Simulation summary

Zn$_2$Al (C2/m, monoclinic), using the Au$_2$Al cell parameters | PET-OMAD-S (machine-learned potential) (remark: without LO-TO splitting) | highest Γ-point phonon frequency 238 cm⁻¹
NiCu$_3$Ag$_2$ (P$\bar{3}$m1, trigonal) | DFT-HSE06 (remark: without LO-TO splitting) | highest Γ-point phonon frequency 253 cm⁻¹
TaSnSSe$_3$ (P3m1, trigonal) | BEEF-vdW | volume 26.0 Å3/atom
In$_4$GeSb$_2$S (I$\bar{4}$2m, tetragonal) | DFT (LDA) | volume 29.7 Å3/atom